DFT results

Q: What does DFT (r2SCAN) give for Cs3PtH5 [P4/mbm]?
A: The formation energy from the elements is -0.43 eV per atom.

Task: estimate the DFT (r2SCAN) result for Li2MgO2 [P-3m1].
Answer: formation energy from the elements -2.35 eV per atom

Task: estimate the DFT (r2SCAN) result for MgNiGe [Pnma].
Answer: formation energy from the elements -0.36 eV per atom

Task: estimate the DFT (r2SCAN) result for C14 Laves phase EuMg2.
Answer: formation energy from the elements -0.12 eV per atom